According to r2SCAN+rVV10 with HSE06 band edges, the orthorhombic ruthenium diphosphide (010)/cubic silicon(111) interface, lattice match 2 has a VBO (RuP<sub>2</sub> relative to Si) of -0.709 eV and a CBO (RuP<sub>2</sub> relative to Si) of -0.779 eV. At the r2SCAN+rVV10 level, a film of fcc palladium(111) on phase III potassium nitrate (11-20) shows a shortest distance across the interface of 2.20 angstrom and an interface dipole (ID) of 1.33 eV.